MnNiF6 in R-3, rhombohedral / derived from the RPA on the spins' coupling (on r2SCAN+U's orbitals) (remark: too small to rank the orders) / lead of the best antiparallel order over parallel spins by the RPA -3 meV per magnetic atom
CrBa3O5 in I4/mcm, tetragonal / derived from the RPA on the spins' coupling (on r2SCAN+U's orbitals) (remark: too small to rank the orders) / lead of the best antiparallel order over parallel spins by the RPA 1 meV per magnetic atom
BaCaVO9P2 in P21/c, monoclinic / derived from the RPA on the spins' coupling (on r2SCAN+U's orbitals) (remark: too small to rank the orders) / lead of the best antiparallel order over parallel spins by the RPA 0.1 meV per magnetic atom
CaCrO5P in C2/c, monoclinic / derived from the RPA on the spins' coupling (on r2SCAN+U's orbitals) / lead of the best antiparallel order over parallel spins by the RPA 36 meV per magnetic atom